r²SCAN run on TiTa2Nb2 (space group C2/m, monoclinic) finished: volume = 17.8 Å³ per atom
r²SCAN run on Sr2SbCl (space group I41/amd, tetragonal) finished: density = 3.97 g/cm³, energy above competing phases = 55 meV/atom, cohesive energy = 3.71 eV/atom
Ziman's formula (on r2SCAN's electron-phonon coupling, with PBEsol's spin-orbit correction) run on NaPt5Be4 (space group Pmmm, orthorhombic), spin-orbit: if heavy finished: rise of the phonon-limited resistivity with temperature at 300 K in r2SCAN, with any correction for spin-orbit coupling = 0.368 % per K
r2SCAN+DMFT at 600 K with no U on the anions run on Ti5MoN6 (space group C2/m) finished: weight of the conductivity under 0.5 eV by DMFT, as a share of the bands' = 77 %, daylight transmittance of a 10 nm film by DMFT = 46.4 %, solar absorptance of a metal's flat surface by DMFT = 32 %, absorption coefficient at 633 nm by DMFT = 74.5 per μm, reflectance at 633 nm by DMFT = 73 %, paramagnet's gap in DMFT's optics = 0.0 eV